When B1 Ca1 Co2 P1 in I4mm, tetragonal is calculated with DFT-PBEsol, the bulk elastic modulus is 98 GPa.
When the (010) surface of ScZr7 in Immm (9.8 Å film) is calculated with DFT-PBEsol, the computed energy gap is 0.00 eV.
When Tl substituting for Sn in RbSnCl3 in R-3 (12.5% Tl) is calculated with DFT (r2SCAN), the unit cell dimension a is 8.080 Å, the c-axis lattice parameter is 19.51 Å, the doped-site bond distance d_avg, averaged over the 3 nearest neighbours is 3.084 Å and the relative variation of the volume per atom is -1.728 %.
We ran SG4 on Ag1 As3 Sn2 in Cc, monoclinic and found that its computed energy gap is 0.00 eV.